Formula & Space group & Theory & Remark & E_form [eV atom⁻¹] \\
\hline
CuZnNI & R3m & GGA-PBE & - & 0.48 \\
Mg2HfTiO6 & I4mm & GGA-PBE & doubtful: it includes the strain energy of another functional's geometry & -2.74 \\
ScTaSn2 & Pmn21 & GGA-PBE & doubtful: it includes the strain energy of another functional's geometry & 0.01 \\
Ti2SeTe3 & P3m1 & PET-OMat-S (machine-learned potential) & doubtful: it includes the strain energy of another functional's geometry & -0.69 \\